According to r²SCAN on HSE06 geometries, Li incorporated on the Zn sublattice adjacent to a missing Zn atom in B4 zinc oxide (charge -1, spin 1, about C1 symmetry, nucleus: Zn with 4 O at 1.94 to 2.00 Å, 5.33 Å from the atom with the most spin) (remark: the isotropic part lacks core polarization) has an a_iso(⁶⁷Zn) of -8.92 MHz and a Zn-67 anisotropic HFCC A_dip (A∥ = A_iso + 2A_dip) of -0.88 MHz.
According to HSE06, W incorporated on the In sublattice adjacent to a missing Zn atom in monoclinic IGZO (#10) (Ga and Zn ordered in rows, charge 0, spin 1/2, on the In site with 6 O at a mean 2.19 Å, about C1 symmetry, nucleus: Zn with 5 O at 1.96 to 2.18 Å, 3.19 Å from the atom with the most spin) (remark: sensitive to the k-mesh; rough, as it's sensitive to the k-mesh; the isotropic part lacks core polarization) has an a_iso(⁶⁷Zn) of 22.8 MHz and a Zn-67 anisotropic HFCC A_dip (A∥ = A_iso + 2A_dip) of 0.30 MHz.